Cu1 Pt3 Si5 (C2/c)
functional: r²SCAN
ε′(633 nm): -3.1
ε_2 at 633 nm: 9.6